Sr4Ti3O10 in I4/mmm, -0.5% biaxial strain in the (001) plane / r2SCAN meta-GGA (remark: without LO-TO splitting) / highest Γ-point phonon frequency 731 1/cm
SnHgS2 in P3m1, +1.5% uniaxial strain along [11-20], other dimensions held / HSE06 hybrid DFT (remark: without LO-TO splitting) / highest Γ-point phonon frequency 354 1/cm
Zn7 Zr1 in Fm-3m / PET-MAD-S 1.6 (machine-learned potential) (remark: without LO-TO splitting) / highest Γ-point phonon frequency 232 1/cm
Ag1 As1 Ga2 Te2 in I-4m2 / DFT (PBEsol) (remark: without LO-TO splitting) / highest Γ-point phonon frequency 243 1/cm
InGaZnO4 in R3m, -0.75% uniaxial strain along [1-100] / r2SCAN meta-GGA (remark: without LO-TO splitting) / highest Γ-point phonon frequency 648 1/cm
Cs2 Pt3 Te4 in Fmmm / DFT (PBEsol) (remark: without LO-TO splitting) / highest Γ-point phonon frequency 193 1/cm
Fe1 Ga5 La1 in P4/mmm, in the ScFeGa5 lattice / DFT (PBEsol) (remark: without LO-TO splitting) / highest Γ-point phonon frequency 321 1/cm
P1 S1 in C2/c / vdW-DF-C09 (remark: without LO-TO splitting) / highest Γ-point phonon frequency 442 1/cm